compound, symmetry, functional, result
Na3Cr2VO6, C2/m, r2SCAN+U, conduction-band density-of-states effective mass 2.1 m_e; effective conduction band density of states (300 K) 7.9e+19 per cm³; ΔE to next CB (same spin) 1.72 eV; separation between Ec↑ and Ec↓ 1.06 eV; hole eff. mass 3.9 m_e; density-of-states mass md* for holes 2.6 m_e
PdIr2O6, P321, r2SCAN meta-GGA, conduction-band density-of-states effective mass 3.2 m_e; effective conduction band density of states (300 K) 1.5e+20 per cm³; ΔE to next CB (same spin) 0.06 eV; separation between Ec↑ and Ec↓ 0.05 eV; hole eff. mass 2.9 m_e; density-of-states mass md* for holes 4.0 m_e
NaBiZn2F8, Cmmm, r2SCAN meta-GGA, conduction-band density-of-states effective mass 1.4 m_e; effective conduction band density of states (300 K) 4.3e+19 per cm³; splitting between the lowest and second-lowest conduction bands 1.30 eV; hole eff. mass 2.1 m_e; density-of-states mass md* for holes 3.6 m_e; 300 K effective density of valence-band states NV 1.7e+20 per cm³
NaPbCuO4, Imma, r2SCAN meta-GGA, conduction-band density-of-states effective mass 13 m_e; effective conduction band density of states (300 K) 1.2e+21 per cm³; splitting between the lowest and second-lowest conduction bands 0.00 eV; hole eff. mass 1.5 m_e; density-of-states mass md* for holes 3.6 m_e; 300 K effective density of valence-band states NV 1.7e+20 per cm³
CsLaMnCl6, P312, r2SCAN+U+rVV10, conduction-band density-of-states effective mass 32 m_e; effective conduction band density of states (300 K) 4.6e+21 per cm³; ΔE to next CB (same spin) 0.00 eV; separation between Ec↑ and Ec↓ 0.02 eV; hole eff. mass 17 m_e; density-of-states mass md* for holes 10 m_e
strontium tantalum oxynitride, Pmn21, r2SCAN meta-GGA, conduction-band density-of-states effective mass 0.54 m_e; effective conduction band density of states (300 K) 1e+19 per cm³; splitting between the lowest and second-lowest conduction bands 0.16 eV; hole eff. mass 0.85 m_e; density-of-states mass md* for holes 2.4 m_e; 300 K effective density of valence-band states NV 9.5e+19 per cm³
MgTiNi2Sb2, I-42d, r2SCAN meta-GGA, conduction-band density-of-states effective mass 2.2 m_e; effective conduction band density of states (300 K) 8.2e+19 per cm³; splitting between the lowest and second-lowest conduction bands 0.00 eV; hole eff. mass 0.85 m_e; density-of-states mass md* for holes 0.88 m_e; 300 K effective density of valence-band states NV 2.1e+19 per cm³
Tl2ZrSeS2, P21/m, r2SCAN+rVV10, conduction-band density-of-states effective mass 2.4 m_e; effective conduction band density of states (300 K) 9.1e+19 per cm³; splitting between the lowest and second-lowest conduction bands 0.16 eV; hole eff. mass 0.39 m_e; density-of-states mass md* for holes 0.55 m_e; 300 K effective density of valence-band states NV 1e+19 per cm³
Ca3Fe2(SeO3)6, R-3c, r2SCAN+U, conduction-band density-of-states effective mass 25 m_e; effective conduction band density of states (300 K) 3.1e+21 per cm³; ΔE to next CB (same spin) 0.00 eV; separation between Ec↑ and Ec↓ 0.16 eV; hole eff. mass 15 m_e; density-of-states mass md* for holes 14 m_e
Ba3Fe2TiO9, P63mc, r2SCAN+U, conduction-band density-of-states effective mass 4.9 m_e; effective conduction band density of states (300 K) 2.7e+20 per cm³; ΔE to next CB (same spin) 0.50 eV; hole eff. mass 3.9 m_e; density-of-states mass md* for holes 3.4 m_e; 300 K effective density of valence-band states NV 1.6e+20 per cm³
La3BSe6, Cmc21, r2SCAN+rVV10, conduction-band density-of-states effective mass 1.9 m_e; effective conduction band density of states (300 K) 6.3e+19 per cm³; splitting between the lowest and second-lowest conduction bands 0.28 eV; hole eff. mass 1.1 m_e; density-of-states mass md* for holes 1.6 m_e; 300 K effective density of valence-band states NV 5.1e+19 per cm³
ZnMnP2O7, P-1, r2SCAN+U, conduction-band density-of-states effective mass 0.48 m_e; effective conduction band density of states (300 K) 8.5e+18 per cm³; ΔE to next CB (same spin) 1.22 eV; hole eff. mass 29 m_e; density-of-states mass md* for holes 18 m_e; 300 K effective density of valence-band states NV 2e+21 per cm³